Calculated properties

* Ti2Pt2S5O3 (space group Cm): r²SCAN formation enthalpy -1.21 eV per atom
* La2Bi2O4I3Br (space group I4mm): r²SCAN+D3(BJ) formation enthalpy -2.26 eV per atom
* rhombohedral In5Ga2As7 (space group R3m): PBEsol+D3 (remark: doubtful: it includes the strain energy of another functional's geometry) formation enthalpy -0.23 eV per atom
* orthorhombic Ba3Au4 (space group Immm): HSE06 (remark: doubtful: it includes the strain energy of another functional's geometry) formation enthalpy -0.70 eV per atom
* Ca2Ru3O8 (space group C2/m): HSE06 (remark: doubtful: it includes the strain energy of another functional's geometry) formation enthalpy -1.67 eV per atom
* monoclinic ordered LaIn0.5Ga0.5O3 (space group C2/m): AM05 (remark: doubtful: it includes the strain energy of another functional's geometry) formation enthalpy -2.58 eV per atom
* Ba2STe (space group Pmmn): PBEsol formation enthalpy -1.93 eV per atom
* Nb5WMo4 (space group P4/mmm): PET-OMAD-S (machine-learned potential) formation enthalpy -0.09 eV per atom
* Mg6In8Ga (space group R-3): PET-MAD-S 1.6 (machine-learned potential) formation enthalpy -0.05 eV per atom
* orthorhombic ordered ZrRhIn0.25Ga0.75 (space group Imm2): LAK (remark: doubtful: it includes the strain energy of another functional's geometry) formation enthalpy -0.68 eV per atom
* LiCl (space group F-43m): SCAN+rVV10 formation enthalpy -2.13 eV per atom; vs lab value: LiCl (Fm-3m): formation enthalpy = -408.7 kJ/mol, or -2.1179 eV/atom (298.15 K)
* tetragonal Sc3Cu2Zn (space group P4/mmm): r²SCAN formation enthalpy -0.33 eV per atom